O vacancy with added N near the amorphous Al2O3/amorphous InGaZn4O7 interface, d_int = 6.4 Å (in a-InGaZn4O7, from interface #1) by HSE (remark: one site in one model; a metastable level; includes a wider rearrangement of the stack; this method missed its lab check) -> defect level (+4/+3) above E_V of a-InGaZn4O7 1.19 eV, defect level (+3/+2) above E_V of a-InGaZn4O7 1.21 eV
V_O with 2 N substituting for 2 adjacent O, near the amorphous HfO2/amorphous InGaZn4O7 interface, d_int = 0.6 Å (in a-InGaZn4O7, from interface #1) by r²SCAN (remark: one site in one model; one charge is only metastable; the glass itself may hold the carrier; the defect moves or rebonds away from this site; a nearby site is lower; a lower state of another sort isn't counted; includes a wider rearrangement of the stack; an unsure charge correction; the same calculation in HSE06 missed its lab check) -> defect level (+6/+5) above E_V of a-InGaZn4O7 2.22 eV